| Formula | Space group | Case | Functional | Result |
|---|---|---|---|---|
| Hg2SSe | P3m1 | on the lattice of Cd2SSe | DFT (PBE) | mean distance to the closest neighbouring atom 2.594 Å; average Hg-site bond length (4 nearest neighbors) 2.621 Å |
| FeNi3B4 | Cm | +2.25% shear deformation between [010] and [001] | DFT (PBEsol) | mean distance to the closest neighbouring atom 1.929 Å; minimum first-shell coordination distance d_min of Fe 2.048 Å; d_max from Fe to its first coordination shell 2.146 Å |
| In2AlAsSb2 | Imm2 | (001) biaxial strain, ε∥ = -4.5%, ε⊥ = 0 | DFT (PBE) | mean distance to the closest neighbouring atom 2.622 Å; minimum first-shell coordination distance d_min of As 2.487 Å; d_max from As to its first coordination shell 2.636 Å |
| VPt2Te6 | - | sheet | DFT (PBE) | mean distance to the closest neighbouring atom 2.700 Å; out-of-plane distance between the outermost atoms 3.201 Å; a-axis lattice constant 3.871 Å; lattice constant b 20.28 Å; average Te-site bond length (3 nearest neighbors) 2.715 Å |
| Sr2TiNbO6 | P4/mmm | +1.5% shear deformation between [110] and [001] | DFT (PBEsol) | mean distance to the closest neighbouring atom 2.135 Å; minimum first-shell coordination distance d_min of Sr 2.780 Å; d_max from Sr to its first coordination shell 2.822 Å |
| TiSi3O8 | Immm | lattice parameters set to SnSi3O8 values | DFT (PBE) | mean distance to the closest neighbouring atom 1.825 Å; average Ti-site bond length (6 nearest neighbors) 1.966 Å |
| ordered InAs0.25Sb0.75 | P3m1 | lattice parameters set to Ga4AsSb3 values | DFT (PBE) | mean distance to the closest neighbouring atom 2.623 Å; average In-site bond length (4 nearest neighbors) 2.645 Å |
| HfTaNb2N4 | P3m1 | lattice parameters set to TiTaNb2N4 values | r2SCAN meta-GGA | mean distance to the closest neighbouring atom 2.199 Å; average Hf-site bond length (6 nearest neighbors) 2.240 Å |